## gaseous PMe(NEt2), name: (diethylamido)(methyl)phosphorus
ωB97M-V//ωB97X-D3(BJ) results
remark: not checked against measurements
adiabatic electron affinity (AEA): 0.54 eV

## gaseous CF3OCF3, name: bis(trifluoromethyl) ether
B2GP-PLYP-D3(BJ)//ωB97X-D3(BJ) results
remark: not checked against measurements
AEA (anion consists of loosely bound fragments): 0.34 eV
VDE of the anion (dissociated into weakly bound fragments): 5.38 eV

## gaseous SiH2N
ωB97M-V//ωB97X-D3(BJ) results
remark: not checked against measurements
adiabatic electron affinity (AEA): 1.67 eV

## gaseous Mg(O2CH)2, name: bis(formato)magnesium
r²SCAN-D4//ωB97X-D3(BJ) results
remark: not checked against measurements; the ion is at best metastable
adiabatic electron affinity (AEA): 0.21 eV
anion vertical electron detachment energy (VEDE): 1.10 eV